Formula & System & Method & Remark & Lu segregation energy relative to the film center, negative when favorable [eV per Lu] \\
\hline
free-standing (001) slab of monoclinic (P21/c) Hf$_{0.5}$Zr$_{0.5}$O$_{2}$ with 6 cation layers & Hf and Zr in alternate planes, 2×1 cell, bare, doped with 2 Lu for Hf and 1 O vacancy per 53 Å² cell, dopants in the outermost cation layer at the face with the lower vacuum level before doping & r2SCAN+rVV10 & this method missed its lab check & -0.582 \\
free-standing ($\bar{1}$11) slab of monoclinic (P21/c) ZrO$_{2}$ with 6 cation layers & bare, doped with 2 Lu for Zr and 1 O vacancy per 44 Å² cell, dopants in the outermost cation layer & one-shot HSE06 on r2SCAN+rVV10 orbitals and geometries & the same calculation in r2SCAN+rVV10 missed its lab check & -0.735 \\